Computed values

## Bi4Sb2Se4Te5 [#8], freestanding sheet, 1 layer
TASK results
remark: doubtful
electron affinity: 4.00 eV

## SrCaZnP2(100) surface [#36], 8.2 Å film
DFT-LDA results
electron affinity: 3.20 eV

## In4GaP5(100) surface [#119], 4.1 Å film
GGA-PBEsol results
electron affinity: 3.95 eV

## wolframite-type MgMoO4(001) surface, 7.3 Å film
r2SCAN+rVV10 results
electron affinity: 4.51 eV

## Cs2KRhCl6 [Fm-3m], (110) surface, 14.9 Å film
GGA-PBEsol results
electron affinity: 3.95 eV

## K2LiGaAs2(110) surface [#64], 9.6 Å film
HISS results
electron affinity: 1.89 eV

## Ca2SnTe3 [P-3m1], (11-20) surface, 6.7 Å film
HISS results
electron affinity: 3.61 eV

## LiC2HO2(010) surface [#2], 4.7 Å film
r2SCAN meta-GGA results
electron affinity: 3.12 eV

## Rb2NaMnF6(100) surface [#139], 11.7 Å film
GGA-PBEsol results
electron affinity: 4.17 eV

## PbSnSTe(010) surface [#11], 4.3 Å film
r2SCAN meta-GGA results
electron affinity: 3.39 eV

## YGaF6(001) surface [#225], 16.2 Å film
r2SCAN+D3(BJ)-ATM results
electron affinity: 3.13 eV

## CaTl2I4(100) surface [#12], 13.0 Å film
TM results
remark: doubtful: the cells may differ in a second way, such as a distortion that only some of them made, so their differences needn't come from the stated change
electron affinity: 2.99 eV

## AlTiTaO6(100) surface [#102], 6.9 Å film
r2SCAN meta-GGA results
electron affinity: 5.32 eV

## scheelite-type CaMoO4 [I41/a], (001) surface, 8.5 Å film
HSE06 hybrid DFT results
electron affinity: 3.70 eV

## Na2BaSiSe4(100) surface [#121], 3.7 Å film
GGA-PBEsol results
electron affinity: 3.56 eV

## Si2CSn(100) surface [#42], 5.5 Å film
GGA-PBEsol results
electron affinity: 4.61 eV

## Sn2PtS4Se2 [#8], freestanding sheet, 2 layers
HSE06+D3 results
remark: doubtful
electron affinity: 4.76 eV

## Bi4S3Se3(110) surface [#26], 7.8 Å film
GGA-PBEsol results
electron affinity: 4.26 eV

## Ba2AuN2 [C2/c], (010) surface, 4.3 Å film
r2SCAN meta-GGA results
electron affinity: 1.59 eV

## Ag3PSe4 [Pmn21], (100) surface, 15.7 Å film
DFT-LDA results
electron affinity: 4.80 eV

## Pt2Se3Te [#12], freestanding sheet, 1 layer
mTASK results
electron affinity: 3.79 eV

## WN2(10-11) surface [#181], 11.9 Å film
HSE06 hybrid DFT results
electron affinity: 4.60 eV

## NiBi2F8, freestanding sheet
GGA-PBEsol results
electron affinity: 6.08 eV

## Al5P3Sb2 [Imm2], (100) surface, 4.1 Å film
GGA-PBEsol results
electron affinity: 3.80 eV

## InGa2AlP4(11-20) surface [#156], 9.8 Å film
PBEsol+D3(BJ) results
electron affinity: 3.97 eV

## Bi2S3(0001) surface [#167], 6.2 Å film
PBEsol+D3(BJ) results
electron affinity: 3.92 eV

## Ga2BN3 [Imm2], (100) surface, 4.4 Å film
HLE17 results
electron affinity: 4.87 eV

## SnPtS2Se2 [Cm], sheet, 4 layers
HSE06+D3 results
remark: doubtful
electron affinity: 4.36 eV

## AlBP2 [Pmn21], (100) surface, 12.1 Å film
SCAN+rVV10 results
electron affinity: 3.91 eV

## GaAl3BAs5(11-20) surface [#160], 3.9 Å film
r2SCAN+D4 results
electron affinity: 3.75 eV

## ilmenite-type ZnGeO3(10-11) surface, 8.2 Å film
GGA-PBEsol results
electron affinity: 5.45 eV

## Sc2S3(010) surface [#15], 16.3 Å film
r2SCAN+D3(BJ) results
electron affinity: 4.35 eV